{"formula": "amorphous In-Zn oxide (In:Zn = 1:5)", "case": "O atom (bonded to 1 In and 3 Zn at 1.97 to 2.15 Å), defect-free, quenched sample 5", "xc": "r2SCAN with semicore states", "remark": "such values missed their lab check; a learned potential made the glass", "oxygen-17 quadrupolar coupling C_Q [MHz]": -2.07}
{"formula": "amorphous indium gallium zinc oxide with an atomic ratio of In:Ga:Zn = 1:4:1", "case": "O atom (bonded to 2 In, 1 Ga and 1 Zn; 2.72 Å from the defect) at interstitial H (charge -1; as H on metal; nearest metals In at 1.9 Å, In at 2.1 Å, Ga at 2.8 Å, In at 3.0 Å and Ga at 3.0 Å)", "xc": "HSE06 on r2SCAN geometries", "remark": "such values missed their lab check; a learned potential made the glass; usually not the lowest form at this charge; the sign means little, as η is near 1", "oxygen-17 quadrupolar coupling C_Q [MHz]": 2.63}
{"formula": "amorphous ternary oxide containing gallium and zinc in a mole ratio of 1 to 5", "case": "O atom (bonded to 4 Zn; 3.72 Å from the defect) at interstitial H (charge -1; as a hydroxyl; nearest metals Zn at 2.5 Å, Zn at 2.5 Å, Zn at 2.8 Å, Zn at 2.9 Å and Ga at 3.0 Å)", "xc": "LAK on r2SCAN geometries", "remark": "such values missed their lab check; a learned potential made the glass; metals trap two of the electrons, and in HSE06 such forms are almost never as stable as charge +1; includes a lasting rearrangement of the glass", "oxygen-17 quadrupolar coupling C_Q [MHz]": -1.14}
{"formula": "amorphous In-Ga-Zn oxide (In:Ga:Zn = 2:1:3)", "case": "O atom (bonded to 1 In and 3 Zn; 2.78 Å from the defect) at interstitial H (charge -1; as a hydroxyl; nearest metals Zn at 2.3 Å, Zn at 2.4 Å, Ga at 2.7 Å, Zn at 2.9 Å and Ga at 3.0 Å)", "xc": "DFT-r2SCAN", "remark": "such values missed their lab check; a learned potential made the glass; it may ionize in a larger cell; metals trap two of the electrons, and in HSE06 such forms are almost never as stable as charge +1", "oxygen-17 quadrupolar coupling C_Q [MHz]": 2.52, "EFG asymmetry parameter η": 0.67}
{"formula": "amorphous ternary oxide containing indium and gallium in a mole ratio of 1 to 5", "case": "O atom (bonded to 2 Ga at 1.78 to 1.79 Å), pristine structure from quench run 6", "xc": "r2SCAN with semicore states", "remark": "such values missed their lab check; a learned potential made the glass", "oxygen-17 quadrupolar coupling C_Q [MHz]": -4.87}
{"formula": "amorphous indium gallium zinc oxide with an atomic ratio of In:Ga:Zn = 2:3:1", "case": "O atom (bonded to 1 In, 2 Ga and 1 Zn; 2.59 Å from the defect) at interstitial H (charge +1; as a hydroxyl; nearest metals Zn at 2.3 Å, Zn at 2.4 Å, Ga at 2.4 Å, Ga at 2.5 Å and In at 3.0 Å)", "xc": "HSE06 on r2SCAN geometries", "remark": "such values missed their lab check; a learned potential made the glass", "oxygen-17 quadrupolar coupling C_Q [MHz]": 1.94}
{"formula": "amorphous ternary oxide containing indium and zinc in a mole ratio of 2 to 1", "case": "O atom (bonded to 3 In and 1 Zn at 1.97 to 2.33 Å), pristine structure from quench run 7", "xc": "r2SCAN with semicore states", "remark": "such values missed their lab check; a learned potential made the glass", "oxygen-17 quadrupolar coupling C_Q [MHz]": 1.01}
{"formula": "amorphous ternary oxide containing indium and zinc in a mole ratio of 1 to 2", "case": "O atom (bonded to 1 In and 3 Zn; 2.50 Å from the defect) at an O vacancy (charge 0; the missing O was bonded to 5 Zn; nearest metals Zn at 1.7 Å, Zn at 1.8 Å, Zn at 2.0 Å, Zn at 2.1 Å and Zn at 2.5 Å)", "xc": "DFT-r2SCAN", "remark": "such values missed their lab check; a learned potential made the glass; it may ionize in a larger cell", "oxygen-17 quadrupolar coupling C_Q [MHz]": 1.79, "EFG asymmetry parameter η": 0.10}
{"formula": "amorphous indium gallium zinc oxide with an atomic ratio of In:Ga:Zn = 1:1:4", "case": "O atom (bonded to 1 In and 3 Zn; 3.57 Å from the defect) at interstitial H (charge +1; as a hydroxyl; nearest metals Zn at 2.3 Å, Ga at 2.6 Å, Ga at 2.7 Å, In at 2.9 Å and Zn at 2.9 Å)", "xc": "LAK on r2SCAN geometries", "remark": "such values missed their lab check; a learned potential made the glass; the sign means little, as η is near 1", "oxygen-17 quadrupolar coupling C_Q [MHz]": -2.64}
{"formula": "amorphous indium gallium zinc oxide with an atomic ratio of In:Ga:Zn = 1:1:2", "case": "O atom (bonded to 2 In and 1 Ga; 2.96 Å from the defect) at interstitial H (charge -1; as a hydroxyl; nearest metals Zn at 2.5 Å, Zn at 2.6 Å, Zn at 2.6 Å, Zn at 2.6 Å and In at 2.7 Å)", "xc": "HSE06 on r2SCAN geometries", "remark": "such values missed their lab check; a learned potential made the glass; it may ionize in a larger cell; metals trap two of the electrons, and in HSE06 such forms are almost never as stable as charge +1; includes a lasting rearrangement of the glass", "oxygen-17 quadrupolar coupling C_Q [MHz]": 5.13}
{"formula": "amorphous ternary oxide containing indium and gallium in a mole ratio of 1 to 2", "case": "O atom (bonded to 1 In and 2 Ga; 2.37 Å from the defect) at interstitial H (charge +1; as a hydroxyl; nearest metals Ga at 2.5 Å, Ga at 2.7 Å, Ga at 2.7 Å, In at 2.7 Å and Ga at 3.3 Å)", "xc": "HSE06 on r2SCAN geometries", "remark": "such values missed their lab check; a learned potential made the glass", "oxygen-17 quadrupolar coupling C_Q [MHz]": 5.82}
{"formula": "amorphous ternary oxide containing gallium and zinc in a mole ratio of 5 to 1", "case": "O atom (bonded to 3 Ga at 1.82 to 1.97 Å), pristine structure from quench run 7", "xc": "r2SCAN with semicore states", "remark": "such values missed their lab check; a learned potential made the glass", "oxygen-17 quadrupolar coupling C_Q [MHz]": 5.77}